First-principles data

transition-state theory on ωB97M-V//r2SCAN+rVV10 run on amorphous SiO2 surface with an OH density of 4.1 nm⁻², reaction [C5H9O2]* + Ru(EtCp)2 → EtCp* + [C5H9O2]Ru(EtCp) (Ru(EtCp)2 = bis(ethylcyclopentadienyl)ruthenium) at a full inhibitor layer of pivalic acid (bound by tBuCOOH + OH* → C5H9O2* + H2O; 2.8 per nm²), 1.45 nm² supercell, gas pressure 10 Pa (remark: not checked against measurements; from a constrained structure, not a true saddle; one patch of a glass that a learned potential made; the final products' energy is unknown; the slab has a lower form; with estimated vibrations) finished: log10(net TOF / s⁻¹) at 150 °C, without competing reactions = -52.2, log10(net TOF / s⁻¹) at 250 °C, without competing reactions = -42.9, log10(net TOF / s⁻¹) at 350 °C, without competing reactions = -36.5
transition-state theory on optB88-vdW//r2SCAN+rVV10 run on pristine TiN(100), reaction [C5H7O2]* + RuCp2 → C5H5* + [C5H7O2]Ru(C5H5)* (RuCp2 = bis(cyclopentadienyl)ruthenium) at a full inhibitor layer of acetylacetone (enol) (bound by Hacac → C5H7O2* + ½ H2; 3.4 per nm²), less one molecule per cell,, 1.78 nm² supercell, gas pressure 10 Pa (remark: not checked against measurements; from a constrained structure, not a true saddle; the final products' energy is unknown; with estimated vibrations) finished: log10(net TOF / s⁻¹) at 150 °C, without competing reactions = -50.9, log10(net TOF / s⁻¹) at 250 °C, without competing reactions = -41.1, log10(net TOF / s⁻¹) at 350 °C, without competing reactions = -34.4
transition-state theory on rev-vdW-DF2//r2SCAN+rVV10 run on bare W(110) surface, reaction MoCl5 → MoCl4* + Cl* at a full inhibitor layer of pentanenitrile (bound by BuCN → C5H8N* + ½ H2; 2.7 per nm²), 1.48 nm² supercell, gas pressure 10 Pa (remark: not checked against measurements; an unconfirmed saddle; the inhibitors move aside, over an unknown barrier; the product can fall back, so it assumes a further step that takes 1 s; with estimated vibrations) finished: log10(net TOF / s⁻¹) at 250 °C, without competing reactions = 2.4, log10(net TOF / s⁻¹) at 400 °C, without competing reactions = -1.1, log10(net TOF / s⁻¹) at 550 °C, without competing reactions = -3.4
transition-state theory on optB88-vdW//r2SCAN+rVV10 run on bare Ru(0001) surface, reaction AlMe2(OiPr) → AlMe(OiPr)* + Me* (AlMe2(OiPr) = isopropoxodimethylaluminium) at a full inhibitor layer of butanethiol (bound by BuSH → C4H9S* + ½ H2; 5.7 per nm²), less one molecule per cell,, 1.57 nm² supercell, gas pressure 10 Pa (remark: not checked against measurements; from a constrained structure, not a true saddle; the product can fall back, so it assumes a further step that takes 1 s; the top may be a constrained point on the way into the layer; with estimated vibrations) finished: log10(net TOF / s⁻¹) at 150 °C, without competing reactions = -1.1, log10(net TOF / s⁻¹) at 250 °C, without competing reactions = -3.9, log10(net TOF / s⁻¹) at 350 °C, without competing reactions = -5.7
transition-state theory on optB88-vdW//r2SCAN+rVV10 run on amorphous RuO2 film on Ru(0001) bearing 3.8 OH/nm² (model of the native oxide on Ru), reaction MoCl5 → MoCl4* + Cl* at a full inhibitor layer of (dimethylamino)trimethylsilane (bound by SiMe3(NMe2) + H* → SiC3H9* + C2H7N; 2.5 per nm²), less one molecule per cell,, 1.57 nm² supercell, gas pressure 10 Pa (remark: not checked against measurements; its electronic state is in doubt; one patch of a glass that a learned potential made; the product can fall back, so it assumes a further step that takes 1 s; with estimated vibrations) finished: log10(net TOF / s⁻¹) at 250 °C, without competing reactions = -2.3, log10(net TOF / s⁻¹) at 400 °C, without competing reactions = -3.9, log10(net TOF / s⁻¹) at 550 °C, without competing reactions = -5.8
transition-state theory on optB88-vdW//r2SCAN+rVV10 run on bare Mo(110) surface, reaction Mo(NMe2)4 → Mo(NMe2)3* + NMe2* (Mo(NMe2)4 = tetrakis(dimethylamido)molybdenum) at a full inhibitor layer of acetic acid (bound by AcOH → C2H3O* + O* + ½ H2; 3.9 per nm²), 1.54 nm² supercell, gas pressure 10 Pa (remark: not checked against measurements; from a constrained structure, not a true saddle; the adsorbed precursor is ionized, so this holds only at about one per cell; the inhibitors move aside, over an unknown barrier; the product can fall back, so it assumes a further step that takes 1 s; the top may be a constrained point on the way into the layer; with estimated vibrations) finished: log10(net TOF / s⁻¹) at 150 °C, without competing reactions = -13.1, log10(net TOF / s⁻¹) at 250 °C, without competing reactions = -13.3, log10(net TOF / s⁻¹) at 350 °C, without competing reactions = -13.9
transition-state theory on rev-vdW-DF2//r2SCAN+rVV10 run on bare Cu(111), reaction Ru(tmm)(CO)3 → Ru(CO)3* + tmm* (Ru(tmm)(CO)3 = tricarbonyl(trimethylenemethane)ruthenium) at a full inhibitor layer of 2,2,6,6-tetramethyl-3,5-heptanedione (enol) (bound by Hthd → C11H19O2* + ½ H2; 1.3 per nm²), 1.48 nm² cell, gas at 10 Pa (remark: not checked against measurements; from a constrained structure, not a true saddle; the inhibitors move aside, over an unknown barrier; the top may be a constrained point on the way into the layer; with estimated vibrations) finished: log10(net TOF / s⁻¹) at 150 °C, without competing reactions = -10.8, log10(net TOF / s⁻¹) at 250 °C, without competing reactions = -8.8, log10(net TOF / s⁻¹) at 350 °C, without competing reactions = -8.1
transition-state theory on rev-vdW-DF2//r2SCAN+rVV10 run on amorphous HfO2 surface with an OH density of 6.7 nm⁻², reaction O-H* + Hf(NEtMe)4 → O-Hf(NEtMe)3* + HNEtMe (Hf(NEtMe)4 = tetrakis(ethylmethylamido)hafnium) at a full inhibitor layer of (dimethylamino)trimethylsilane (bound by SiMe3(NMe2) + H* → SiC3H9* + C2H7N; 2.5 per nm²), less one molecule per cell,, 1.19 nm² supercell, gas pressure 10 Pa (remark: not checked against measurements; crowded by its periodic images; one patch of a glass that a learned potential made; the top may be a constrained point on the way into the layer; with estimated vibrations) finished: log10(net TOF / s⁻¹) at 150 °C, without competing reactions = -7.7, log10(net TOF / s⁻¹) at 250 °C, without competing reactions = -7.9, log10(net TOF / s⁻¹) at 350 °C, without competing reactions = -8.0
transition-state theory on rev-vdW-DF2//r2SCAN+rVV10 run on a-Si3N4 with an areal density of 4.3 per nm² for NH2 and 4.3 per nm² for NH, reaction N-H* + HfCl4 → N-HfCl3* + HCl at a full inhibitor layer of 1,2,4-triazole (bound by triazole + NH2* → C2H2N3* + NH3; 3.4 per nm²), 1.16 nm² supercell, gas pressure 10 Pa (remark: not checked against measurements; its edge-sharing tetrahedra may be unusually reactive; one patch of a glass that a learned potential made; the slab has a lower form; with estimated vibrations) finished: log10(net TOF / s⁻¹) at 150 °C, without competing reactions = -10.1, log10(net TOF / s⁻¹) at 250 °C, without competing reactions = -6.8, log10(net TOF / s⁻¹) at 350 °C, without competing reactions = -5.8
transition-state theory on ωB97M-V//r2SCAN+rVV10 run on La2O3(0001) (hexagonal, hydroxylated, 10.0 OH/nm²), reaction aniline → NHPh* + H* (by N-H scission), 1.20 nm² supercell, gas pressure 10 Pa (remark: r2SCAN+rVV10 missed its lab check on sticking probabilities; includes a rearrangement of the surface; the product can fall back, so it assumes a further step that takes 1 s; the product is barely a minimum; the slab has a lower form; the surface has many forms, and lower ones may exist; with estimated vibrations) finished: log10(net TOF / s⁻¹) at 150 °C, without competing reactions = -6.3, log10(net TOF / s⁻¹) at 250 °C, without competing reactions = -7.7, log10(net TOF / s⁻¹) at 350 °C, without competing reactions = -8.8, log10(net TOF / s⁻¹) at 450 °C, without competing reactions = -9.5
transition-state theory on HSE06-D3(BJ)//r2SCAN+rVV10 run on Cu2O(100) with 5.6 bridging OH per 100 Å² (model for the native oxide on copper), reaction O-H* + Hf(OiPr)4 → O-Hf(OiPr)3* + iPrOH (Hf(OiPr)4 = tetraisopropoxohafnium), 1.43 nm² supercell, gas pressure 10 Pa (remark: r2SCAN+rVV10 missed its lab check on sticking probabilities; crowded by its periodic images; includes a rearrangement of the surface) finished: log10(net TOF / s⁻¹) at 150 °C, without competing reactions = 4.1, log10(net TOF / s⁻¹) at 250 °C, without competing reactions = 4.1, log10(net TOF / s⁻¹) at 350 °C, without competing reactions = 4.0, log10(net TOF / s⁻¹) at 450 °C, without competing reactions = 4.0
transition-state theory on r2SCAN+rVV10 run on amorphous TiO2 surface with an OH density of 4.1 nm⁻², reaction MoCl5 → MoCl4* + Cl* (with one of the surface's O pulled off it and onto the Mo), 1.46 nm² supercell, gas pressure 10 Pa (remark: this method missed its lab check on sticking probabilities; a higher saddle may lie on the way; includes a surface proton's move; one patch of a glass that a learned potential made; other bonds change too; the product can fall back, so it assumes a further step that takes 1 s) finished: log10(net TOF / s⁻¹) at 150 °C, without competing reactions = 4.2, log10(net TOF / s⁻¹) at 250 °C, without competing reactions = 4.1, log10(net TOF / s⁻¹) at 350 °C, without competing reactions = 1.9, log10(net TOF / s⁻¹) at 450 °C, without competing reactions = -0.3
transition-state theory on optB88-vdW//r2SCAN+rVV10 run on Cl-terminated Si0.5Ge0.5(100)-(2×1) (one Cl per dimer atom), reaction SiH3Me → SiH2Me* + H* (SiH3Me = methylsilane), 1.22 nm² supercell, gas pressure 10 Pa (remark: r2SCAN+rVV10 missed its lab check on sticking probabilities; one random arrangement of the alloy; the product can fall back, so it assumes a further step that takes 1 s; with estimated vibrations) finished: log10(net TOF / s⁻¹) at 150 °C, without competing reactions = -17.4, log10(net TOF / s⁻¹) at 250 °C, without competing reactions = -16.2, log10(net TOF / s⁻¹) at 350 °C, without competing reactions = -15.6, log10(net TOF / s⁻¹) at 450 °C, without competing reactions = -15.2
transition-state theory on optB88-vdW//r2SCAN+rVV10 run on unpassivated a-Al2O3 slab without adsorbates, reaction SiMe3(NMe2) → SiC4H12N* + CH3* (SiMe3(NMe2) = (dimethylamino)trimethylsilane), 1.11 nm² supercell, gas pressure 10 Pa (remark: r2SCAN+rVV10 missed its lab check on sticking probabilities; one patch of a glass that a learned potential made; with estimated vibrations) finished: log10(net TOF / s⁻¹) at 150 °C, without competing reactions = 0.2, log10(net TOF / s⁻¹) at 250 °C, without competing reactions = 2.4, log10(net TOF / s⁻¹) at 350 °C, without competing reactions = 3.6, log10(net TOF / s⁻¹) at 450 °C, without competing reactions = 2.7
transition-state theory on r2SCAN+rVV10 run on hydroxylated monoclinic ZrO2(-111), with 4.5 bridging OH per nm², carrying the product of MoCl5 → MoCl4* + Cl*, reaction MoCl4* + H2 → MoHCl3* + HCl, 1.33 nm² cell, gas at 10 Pa (remark: not checked against measurements; an unconfirmed saddle; the precursor's own reaction is doubtful; the reference surface relaxed to a lower form; with estimated vibrations) finished: log10(net TOF / s⁻¹) at 150 °C, without competing reactions = -14.4, log10(net TOF / s⁻¹) at 250 °C, without competing reactions = -10.7, log10(net TOF / s⁻¹) at 350 °C, without competing reactions = -8.4, log10(net TOF / s⁻¹) at 450 °C, without competing reactions = -6.7
transition-state theory on optB88-vdW//r2SCAN+rVV10 run on bare Co(0001), reaction C4H9S* → C4H9* + S* at a full inhibitor layer of butanethiol (bound by BuSH → C4H9S* + ½ H2; 6.1 per nm²), 1.47 nm² cell (remark: r2SCAN+rVV10 missed its lab check on layers' densities and losses; other bonds change too; the product can fall back, so it assumes a further step that takes 1 s; the products may lie far above their lowest places) finished: log10(net TOF / s⁻¹) at 150 °C, without competing reactions = -9.9, log10(net TOF / s⁻¹) at 250 °C, without competing reactions = -8.0, log10(net TOF / s⁻¹) at 350 °C, without competing reactions = -6.7, log10(net TOF / s⁻¹) at 450 °C, without competing reactions = -5.8